Task: estimate the r²SCAN+rVV10 result for Mn<sub>4</sub>CoAl<sub>5</sub> (space group P4/mmm).
Answer: density of states within about 0.2 eV of the Fermi level 0.449 states/eV per atom, spin polarisation near the Fermi level -35.29 % and largest spin moment on one atom 2.867 μB

Q: What does HSE06 give for the (010) surface of Ca4AuSnN2 (space group Amm2) (7.0 Å film)?
A: The density of states within about 0.2 eV of the Fermi level is 0.254 states/eV per atom.

Task: estimate the LDA result for the (110) surface of ScNi2Sb (space group Fm-3m) (8.7 Å film) (remark: doubtful).
Answer: density of states within about 0.2 eV of the Fermi level 0.505 states/eV per atom

Q: What does MS1 give for a (110) slab of Pt<sub>10</sub>GeSi<sub>4</sub> (space group C2/m) (film thickness 10.7 Å)?
A: The density of states within about 0.2 eV of the Fermi level is 0.409 states/eV per atom.

Q: What does HSE06 give for a (100) slab of Au<sub>3</sub>Cu<sub>7</sub> (space group C2/m) (film thickness 6.6 Å)?
A: The density of states within about 0.2 eV of the Fermi level is 0.247 states/eV per atom.

Task: estimate the PBEsol+SOC result for VNi<sub>2</sub>Al (space group P4/mmm).
Answer: density of states within about 0.2 eV of the Fermi level 0.921 states/eV per atom

Task: estimate the r2SCAN result for a (010) slab of Cu<sub>2</sub>InSeS<sub>2</sub> (space group Cc) (film thickness 17.4 Å).
Answer: density of states within about 0.2 eV of the Fermi level 0.562 states/eV per atom

Task: estimate the HSE06 result for MgPtPd<sub>4</sub> (space group Cmmm).
Answer: density of states within about 0.2 eV of the Fermi level 0.706 states/eV per atom

Task: estimate the WC result for a (110) slab of Mg<sub>2</sub>ZrTi (space group P4mm) (film thickness 8.4 Å).
Answer: density of states within about 0.2 eV of the Fermi level 1.161 states/eV per atom

Q: What does LDA (VWN) give for a (001) slab of ZrCrB (space group P4/nmm) (film thickness 6.7 Å)?
A: The density of states within about 0.2 eV of the Fermi level is 0.932 states/eV per atom.

Task: estimate the PBEsol result for Ti<sub>2</sub>NiAs (space group P2<sub>1</sub>/m).
Answer: density of states within about 0.2 eV of the Fermi level 0.835 states/eV per atom, shear modulus (Hill average) 77.41 GPa, Young's modulus (Hill average) 200.2 GPa, Poisson's ratio (Hill average) 0.293, longitudinal speed of sound in a polycrystal 6.345 km/s and transverse speed of sound in a polycrystal 3.435 km/s

Task: estimate the HSE06 result for CaCu2Al (space group P63/mmc).
Answer: density of states within about 0.2 eV of the Fermi level 0.348 states/eV per atom